Simulation summary

Within rev-vdW-DF2, HfZr2S6 in P-31m, no. 162 is found to have a calculated smallest direct gap of 1.475 eV.